r2SCAN gives Zn<sub>2</sub>SnO<sub>4</sub> (P<sub>4122</sub>) with Ge at 3.12% of the Zn positions and a dopant density of 7.7×10^20 cm^-3 (periodic array of neutral dopants, site beside 6 O, at the undoped r2SCAN lattice, site symmetry 2, no spin-orbit coupling) (remark: not checked against measurements; another form is close in energy, and other methods may prefer it) a Fermi level above the conduction band edge (undoped host with as many electrons in jellium) of 1.388 eV.

HSE06 on r2SCAN geometries gives MgZnO2 (Pmc21) with Ce on 12.5% of the Mg sites (2.6×10²¹ cm⁻³) (ordered alloy, periodic array of neutral dopants, at the undoped r2SCAN lattice, no spin-orbit coupling) (remark: not checked against measurements) a Fermi level above the conduction band edge (undoped host with as many electrons in rigid bands) of 1.589 eV and a density of states at the Fermi level (undoped host with as many electrons in rigid bands) of 3.3e+21 per eV per cm³.

HSE06 on r2SCAN geometries gives hexagonal ZnO (P63mc) with As substituting for 6.25% of the Zn atoms (2.6×10²¹ cm⁻³) (periodic array of neutral dopants, at the undoped r2SCAN lattice, site symmetry m, no spin-orbit coupling) (remark: not checked against measurements) a Fermi level above the conduction band edge (undoped host with as many electrons in jellium) of 1.854 eV.

TASK on r2SCAN geometries gives V-substituted ZnO (P63mc, Zn-site dopant fraction 1.39%, dopant density 5.9×10²⁰ cm⁻³) (periodic array of neutral dopants, at the undoped r2SCAN lattice, no spin-orbit coupling) (remark: not checked against measurements) a Fermi level above the conduction band edge (undoped host with as many electrons in rigid bands) of 0.789 eV and a density of states at the Fermi level (undoped host with as many electrons in rigid bands) of 1.4e+21 per eV per cm³.

LAK on r2SCAN geometries predicts that In-site-doped In<sub>2</sub>O<sub>3</sub> (Ia-3) with [Zr]/([Zr] + [In]) = 1.56% (4.8×10²⁰ cm⁻³) (periodic array of neutral dopants, site beside 6 O, at the undoped r2SCAN lattice, site symmetry 2, no spin-orbit coupling) (remark: not checked against measurements; another form is close in energy, and other methods may prefer it) has a Fermi level above the conduction band edge (undoped host with as many electrons in rigid bands) of 0.813 eV and a density of states at the Fermi level (undoped host with as many electrons in rigid bands) of 1.1e+21 per eV per cm³.

LAK on r2SCAN geometries predicts that In-site-doped In<sub>2</sub>O<sub>3</sub> (Ia-3) with [Te]/([Te] + [In]) = 3.12% (9.5×10²⁰ cm⁻³) (periodic array of neutral dopants, site beside 6 O, at the undoped r2SCAN lattice, site symmetry 3, no spin-orbit coupling) (remark: not checked against measurements; another form is close in energy, and other methods may prefer it) has a Fermi level above the conduction band edge of 0.864 eV.

HSE06 on r2SCAN geometries gives MgZnO2 (Pmc21) with Al on 6.25% of the Mg sites (1.3×10²¹ cm⁻³) (ordered alloy, periodic array of neutral dopants, at the undoped r2SCAN lattice, no spin-orbit coupling) (remark: not checked against measurements) a Fermi level above the conduction band edge of 1.133 eV.

r2SCAN gives MgZnO2 (Pmc21) with Mo on 3.12% of the Zn sites (6.6×10²⁰ cm⁻³) (ordered alloy, periodic array of neutral dopants, at the undoped r2SCAN lattice, site symmetry 1, no spin-orbit coupling) (remark: not checked against measurements; another form is close in energy, and other methods may prefer it) a Fermi level above the conduction band edge (undoped host with as many electrons in rigid bands) of 0.752 eV and a density of states at the Fermi level (undoped host with as many electrons in rigid bands) of 1.6e+21 per eV per cm³.

TASK on r2SCAN geometries gives ZnTe (F-43m) at 6.25% Br occupancy of the Te site (1.1×10²¹ Br atoms per cm³) (periodic array of neutral dopants, at the undoped r2SCAN+rVV10 lattice, no spin-orbit coupling) (remark: not checked against measurements; the band is ill-defined at some k-points; the Fermi level is uncertain; the sampled k-points may miss some valleys) a Fermi level above the conduction band edge of 0.643 eV.

TASK on r2SCAN geometries gives InAlP<sub>2</sub> (P-4m2) with 1.56% of the P sites occupied by S (3.4×10²⁰ cm⁻³) (ordered alloy, periodic array of neutral dopants, at the undoped r2SCAN lattice, no spin-orbit coupling) (remark: not checked against measurements) a Fermi level above the conduction band edge (undoped host with as many electrons in rigid bands) of 0.064 eV and a density of states at the Fermi level (undoped host with as many electrons in rigid bands) of 2.7e+21 per eV per cm³.

HSE06 on r2SCAN geometries predicts that In2O3 (Ia-3) with Se on 3.12% of the In sites (9.5×10²⁰ cm⁻³) (periodic array of neutral dopants, site beside 6 O, at the undoped r2SCAN lattice, site symmetry 1, no spin-orbit coupling) (remark: not checked against measurements; another form is close in energy, and other methods may prefer it) has a Fermi level above the conduction band edge (undoped host with as many electrons in jellium) of 1.230 eV.

LAK on r2SCAN geometries predicts that GaP (F-43m) at a substitutional S doping level of 7.7×10²⁰ cm⁻³ (P-site dopant fraction x = 3.12%) (periodic array of neutral dopants, at the undoped r2SCAN lattice, no spin-orbit coupling) (remark: not checked against measurements; the sampled k-points may miss some valleys) has a Fermi level above the conduction band edge (undoped host with as many electrons in jellium) of 0.211 eV.

r2SCAN predicts that Zn<sub>2</sub>SnO<sub>4</sub> (P<sub>4122</sub>) with 6.25% of the O sites occupied by F (3.1×10²¹ cm⁻³) (periodic array of neutral dopants, site beside 3 Zn and 1 Sn, at the undoped r2SCAN lattice, site symmetry 1, no spin-orbit coupling) (remark: not checked against measurements; another form is close in energy, and other methods may prefer it) has a Fermi level above the conduction band edge (undoped host with as many electrons in jellium) of 1.935 eV.

LAK on r2SCAN geometries predicts that BP (F-43m) at a substitutional C doping level of 6.7×10²⁰ cm⁻³ (B-site dopant fraction x = 1.56%) (periodic array of neutral dopants, at the undoped r2SCAN lattice, no spin-orbit coupling) (remark: not checked against measurements; the Fermi level is uncertain) has a Fermi level above the conduction band edge of 0.141 eV.

LAK on r2SCAN geometries predicts that Zn<sub>2</sub>SnO<sub>4</sub> (P<sub>4122</sub>) with 12.5% of the Sn sites occupied by Sb (1.5×10²¹ cm⁻³) (periodic array of neutral dopants, at the undoped r2SCAN lattice, no spin-orbit coupling) (remark: not checked against measurements; the Fermi level is uncertain) has a Fermi level above the conduction band edge of 1.342 eV.

TASK on r2SCAN geometries gives Zn<sub>2</sub>SnO<sub>4</sub> (P<sub>4122</sub>) with 25% of the Sn sites occupied by Sb (3.1×10²¹ cm⁻³) (periodic array of neutral dopants, at the undoped r2SCAN lattice, no spin-orbit coupling) (remark: not checked against measurements) a Fermi level above the conduction band edge (undoped host with as many electrons in rigid bands) of 1.801 eV and a density of states at the Fermi level (undoped host with as many electrons in rigid bands) of 3.8e+21 per eV per cm³.

LAK on r2SCAN geometries gives Zn<sub>2</sub>SnO<sub>4</sub> (P<sub>4122</sub>) with 3.12% of the O sites occupied by F (1.5×10²¹ cm⁻³) (periodic array of neutral dopants, site beside 3 Zn and 1 Sn, at the undoped r2SCAN lattice, site symmetry 1, no spin-orbit coupling) (remark: not checked against measurements; another form is close in energy, and other methods may prefer it) a Fermi level above the conduction band edge (undoped host with as many electrons in jellium) of 1.366 eV.

TASK on r2SCAN geometries predicts that BAs (F-43m) at 3.12% Ge occupancy of the B site (1.1×10²¹ Ge atoms per cm³) (periodic array of neutral dopants, at the undoped r2SCAN lattice, no spin-orbit coupling) (remark: not checked against measurements) has a Fermi level above the conduction band edge of 0.282 eV.

r2SCAN predicts that S-substituted 3C-SiC (F-43m) at a doping level of 1.5×10²¹ atoms/cm³ (3.12% of C lattice positions) (periodic array of neutral dopants, at the undoped r2SCAN lattice, no spin-orbit coupling) (remark: not checked against measurements; the Fermi level is uncertain) has a Fermi level above the conduction band edge of 0.808 eV.

LAK on r2SCAN geometries predicts that CdTe (F-43m) at a substitutional Br doping level of 9.0×10²⁰ cm⁻³ (Te-site dopant fraction x = 6.25%) (periodic array of neutral dopants, at the undoped r2SCAN+rVV10 lattice, no spin-orbit coupling) (remark: not checked against measurements; the Fermi level is uncertain; the sampled k-points may miss some valleys) has a Fermi level above the conduction band edge of 1.074 eV.

r2SCAN gives InSb (F-43m) at a substitutional Si doping level of 9.0×10²⁰ cm⁻³ (In-site dopant fraction x = 6.25%) (periodic array of neutral dopants, at the undoped r2SCAN+rVV10 lattice, no spin-orbit coupling) (remark: not checked against measurements; the Fermi level is uncertain; the doped cell's gap is inverted; the sampled k-points may miss some valleys) a Fermi level above the conduction band edge of 1.088 eV.

LAK on r2SCAN geometries gives AlAs (F-43m) at a substitutional Se doping level of 6.8×10²⁰ cm⁻³ (As-site dopant fraction x = 3.12%) (periodic array of neutral dopants, at the undoped r2SCAN lattice, no spin-orbit coupling) (remark: not checked against measurements) a Fermi level above the conduction band edge of 0.288 eV.

r2SCAN gives InGaZnO4 (R3m) with La on 6.25% of the Zn sites (7.7×10²⁰ cm⁻³) (crystal with Ga and Zn in separate layers, periodic array of neutral dopants, at the undoped r2SCAN lattice, no spin-orbit coupling) (remark: not checked against measurements) a Fermi level above the conduction band edge of 0.974 eV.

r2SCAN gives hexagonal ZnO (P63mc) with Mo substituting for 6.25% of the Zn atoms (2.6×10²¹ cm⁻³) (periodic array of neutral dopants, at the undoped r2SCAN lattice, site symmetry m, no spin-orbit coupling) (remark: not checked against measurements; another form is close in energy, and other methods may prefer it) a Fermi level above the conduction band edge (undoped host with as many electrons in jellium) of 1.785 eV.

HSE06 on r2SCAN geometries predicts that 1.4×10²¹ cm⁻³ Si-doped GaAlAs<sub>2</sub> (P-4m2 host, Ga-site dopant fraction 12.5%) (ordered alloy, periodic array of neutral dopants, at the undoped r2SCAN lattice, no spin-orbit coupling) (remark: not checked against measurements; the sampled k-points may miss some valleys) has a Fermi level above the conduction band edge (undoped host with as many electrons in jellium) of 0.505 eV.

LAK on r2SCAN geometries predicts that BP (F-43m) with Si on 1.56% of the B sites (6.7×10²⁰ cm⁻³) (periodic array of neutral dopants, at the undoped r2SCAN lattice, no spin-orbit coupling) (remark: not checked against measurements) has a Fermi level above the conduction band edge of 0.184 eV.

r2SCAN predicts that Zn2SnO4 (P4122) with Al on 12.5% of the Zn sites (3.1×10²¹ cm⁻³) (periodic array of neutral dopants, site beside 6 O, at the undoped r2SCAN lattice, no spin-orbit coupling) (remark: not checked against measurements) has a Fermi level above the conduction band edge (undoped host with as many electrons in jellium) of 1.935 eV.

LAK on r2SCAN+rVV10 geometries gives γ-InSe (R3m) with Si on 2% of the In sites (3.4×10²⁰ cm⁻³) (bulk layered crystal, periodic array of neutral dopants, site beside 3 Se and 1 In (in its layer's lower half, along z), at the undoped r2SCAN+rVV10 lattice, site symmetry 3m, no spin-orbit coupling) (remark: not checked against measurements; another form is close in energy, and other methods may prefer it; the sampled k-points may miss some valleys) a Fermi level above the conduction band edge (undoped host with as many electrons in jellium) of 0.607 eV.

LAK on r2SCAN geometries predicts that α-Ga2O3 (R-3c) with Hf on 3.12% of the Ga sites (1.3×10²¹ cm⁻³) (periodic array of neutral dopants, at the undoped r2SCAN lattice, no spin-orbit coupling) (remark: not checked against measurements) has a Fermi level above the conduction band edge (undoped host with as many electrons in jellium) of 1.261 eV.

LAK on r2SCAN geometries predicts that hexagonal GaN (P63mc) with Zr substituting for 2.78% of the Ga atoms (1.2×10²¹ cm⁻³) (periodic array of neutral dopants, at the undoped r2SCAN lattice, no spin-orbit coupling) (remark: not checked against measurements) has a Fermi level above the conduction band edge (undoped host with as many electrons in jellium) of 1.304 eV.

r2SCAN gives BAs (F-43m) with Se on 3.12% of the As sites (1.1×10²¹ cm⁻³) (periodic array of neutral dopants, at the undoped r2SCAN lattice, no spin-orbit coupling) (remark: not checked against measurements) a Fermi level above the conduction band edge (undoped host with as many electrons in rigid bands) of 0.301 eV and a density of states at the Fermi level (undoped host with as many electrons in rigid bands) of 6.7e+21 per eV per cm³.